Pd on AlGaN2(000-1) was studied in r2SCAN with HSE06 band edges (remark: this method failed its lab check), where its electron barrier equals 1.80 eV and its hole barrier equals 2.38 eV.
Within r2SCAN+rVV10, trigonal Ni2In3(0001) on hexagonal Na3As(0001) (remark: this method failed a lab check: work of separation) is found to have a work of separation of 0.83 J/m².
cubic MgCu2(100) on tetragonal Ba4Sb2O(001) was studied in r2SCAN+rVV10, where its shortest distance across equals 2.74 Å and its interface dipole equals 1.85 eV.
orthorhombic Cu3Al(100) on SiO2(101) (I-42d) was studied in r2SCAN+rVV10 (remark: this method failed a lab check: work of separation), where its work of separation equals 0.92 J/m².
Within HSE06, I-42d AgGaSe2(103) on I-42d CuInSe2(103), fit 2 (remark: not checked against measurements) is found to have a valence offset (film less substrate) of -0.39 eV and a conduction offset (film less substrate) of 0.27 eV.
amorphous YN0.14O1.29 on top of 4H-SiC was studied in r2SCAN with hybrid band edges (remark: a learned potential made the glass; this method failed a lab check: barrier for electrons), where its electron barrier equals -0.22 eV.
hexagonal YGa2(10-11) on orthorhombic Ta3S2(010) was studied in r2SCAN+rVV10, where its work of separation equals 0.85 J/m², its shortest distance across equals 2.39 Å and its contact potential equals -0.78 eV.
Within HSE06 with spin–orbit coupling, ZnSe/MgS0.6875Se0.25Te0.0625 on GaAs(110) is found to have an electron barrier from the first layer into the second of 0.532 eV, a hole barrier from the first layer into the second of 0.640 eV, a theoretical first layer's gap of 2.318 eV and a theoretical second layer's gap of 3.490 eV.
Within r2SCAN, RhGa on β-Ga2O3(001) is found to have an interface energy of 1.35 J/m².
Within r2SCAN+rVV10, the 2D heterostructure In2Se3-oct/HfNI (remark: unreliable, as it has next to no gap) is found to have a binding energy of 15.15 meV/Å² and a spacing of 3.645 Å.
Within r2SCAN+rVV10, the Pb(111)–Pt2Si(100) interface is found to have a work of separation of 1.77 J/m², a work of adhesion (at most twice the metal's surface energy) of 0.93 J/m², a contact angle of 0 degrees and a spacing of 2.42 Å.
Fm-3m PbS(100) on I4/mcm KN3(001) was studied in r2SCAN+rVV10, where its work of separation equals 0.33 J/m², its shortest distance across equals 2.92 Å and its interface dipole equals 0.16 eV.